Computed values

Compound  Case  Method  Remark  Minimum bond distance r_min(Rh–Rh) [Å]  Longest Rh–Rh bond length [Å]  Length of the Rh-N bond to the adsorbed species [Å]  Length of the Rh-Si bond to the adsorbed species [Å]
adsorbate-free Rh (111) facet  surface Rh atom (bonded to 9 Rh, and to N and Si of the adsorbate; 0.1 Å above the adsorbate-free surface's top heavy atom) beside reacted SiH2(NMe2)2 (split into C4H12N2Si (on Rh) and 2 × H (on Rh)), adsorbed at a surface density of 1.01 × 10¹⁴ per cm²  r²SCAN+rVV10  other products may be lower  2.66  2.76  2.20  2.61